r²SCAN gives Pd at the hcp Ru (21$\bar{3}$1) twin grain boundary (solute on the Ru site 2.1 Å away from the interface plane, boundary area of 0.93 nm² per solute atom) (remark: this method missed its lab check) a segregation energy from a substitutional site in bulk Ru (negative if bound) of -0.14 eV. r²SCAN gives Pt at the coincidence-site interface formed by Ru(0001) and low (α) quartz SiO$_2$(0001) with O termination (solute in place of Ru, 2.8 Å away from the interface plane, areal density one solute per 0.82 nm², 13:4 cell matching, rotation angle 13.9°, SiO$_2$ in-plane strains of -0.9% and -0.9%) (remark: not checked against measurements; an idealized interface, with no sites tried inside the SiO2) a segregation energy from a substitutional site in bulk Ru (negative if bound) of -0.13 eV. r²SCAN predicts that Ge-segregated Ru(0001)/TaN(0001) coincidence interface, with TaN in the WC prototype and Ta-terminated (substitution at the most compressed Ru site, coverage one solute per 1.01 nm², 16 and 13 surface cells matched, relative rotation 13.9°, TaN strained 2.2% and 2.2%) (remark: not checked against measurements; an idealized interface, with no sites tried inside the TaN) has a segregation energy from a substitutional site in bulk Ru (negative if bound) of -0.05 eV.